| formula | case | method | net spin on the atom (in its Voronoi cell) [electrons] |
|---|---|---|---|
| monoclinic HfO$_2$ | V$_{\mathrm{O}}$-Nb$_{\mathrm{Hf}}$ associate, charge 0, spin 1/2, on the O site with 4 Hf at a mean 2.20 Å, about C1 symmetry, nucleus: Hf with 6 O at 2.02 to 2.26 Å, 3.33 Å from the atom with the most spin | PBEsol on HSE06 geometries | 0.014 |